| formula | space group | theory | offset of the lowest direct bandgap above the fundamental bandgap in one-shot GW before excitonic corrections [eV] |
|---|---|---|---|
| SbB₃O₆ | C2 | G0W0 from r2SCAN | 0.57 |
| MgLa₂BaO₅ | I4/mcm | G0W0 from r2SCAN | 0.00 |
| TaLi₅O₅ | C2/m | G0W0 from r2SCAN | 0.22 |
| monoclinic strontium metaniobate | - | G0W0 from r2SCAN | 0.00 |
| ZrAg₂Cs₂Te₄ | C222 | G0W0 from r2SCAN | 0.36 |
| rock-salt SrS | Fm-3m | G0W0 from r2SCAN | 0.53 |
| Hf₂Na₅F₁₃ | C2/m | G0W0 from r2SCAN | 0.02 |
| Ba2Sc2O5 | Pbam | G0W0 from r2SCAN | 0.13 |